First-principles data

Task: estimate the DFT (r2SCAN) result for lead arsenite (P2₁/c).
Answer: E(VB) − E(VB−1) 0.00 eV

Q: What does DFT (r2SCAN) give for Ga₈Co₂Ce (Pbam)?
A: The shortest Co–Ga bond length is 2.29 Å and the shortest Ce–Ga bond length is 3.06 Å.

Q: What does DFT (r2SCAN) give for In₂RuLa (Cmcm)?
A: The occupation n_5d per La atom is 2.1, the DOS-weighted average of E − E_F over occupied La 5d states is -2.58 eV, the occupation n_4f per La atom is 0.3, the DOS-weighted average of E − E_F over occupied La 4f states is -1.48 eV, the occupation n_4d per Ru atom is 7.5 and the DOS-weighted average of E − E_F over occupied Ru 4d states is -1.90 eV.

Task: estimate the r2SCAN+rVV10 result for AuAg₂RbSe₂ (Pnnm).
Answer: occupation n_4p per Rb atom 6.0, Rb 4p-band center vs. VBM (occupied states) -11.12 eV, occupation n_4d per Ag atom 9.8, Ag 4d-band center vs. VBM (occupied states) -4.12 eV, occupation n_5d per Au atom 9.6 and Au 5d-band center vs. VBM (occupied states) -4.09 eV